DFT results

Cd2Br3Cl (space group Pm) was studied in r2SCAN + SOC, where its spin splitting of the valence band equals 6 meV, its valence-band spin-splitting coefficient α equals 0.14 eV Å, its spin splitting ΔCB equals 0.00 meV and its SOC-induced spin-splitting parameter α (conduction band) equals 0.07 eV Å.